rhombohedral Pb8Te(0001) surface (R-3m)
functional: DFT (r2SCAN)
surface energy: 0.0 J/m2

trigonal CaSiTeO6(0001) surface (P312)
functional: DFT (r2SCAN)
surface energy: 1.1 J/m2

rhombohedral calcium nitride bromide(10-17) surface (R-3m)
functional: r2SCAN+rVV10
surface energy: 0.7 J/m2

orthorhombic GdTiO3(001) surface
functional: DFT (r2SCAN)
surface energy: 1.4 J/m2

cubic cesium aluminate(100) surface (Fd-3m)
functional: DFT (r2SCAN)
surface energy: 1.2 J/m2

A15 Ti3Ir(111) surface
functional: DFT (PBEsol)
surface energy: 2.3 J/m2

orthorhombic Mn6Co5Ga(100) surface (Cmmm)
functional: DFT (r2SCAN)
surface energy: 2.2 J/m2

Ti2SiC MAX phase(10-12) surface
functional: DFT (r2SCAN)
surface energy: 2.4 J/m2